Within BEEF-vdW, on RPBE's structures, the Ag2Pt5Mg (001) surface (P2/m) (slab: large) is found to have a ΔE_H2O* (BEEF-vdW) of -0.15 eV, a ΔE_NH3* (BEEF-vdW) of -0.63 eV and an E_ads(H2O) − E_ads(NH3) (BEEF-vdW) of 0.48 eV.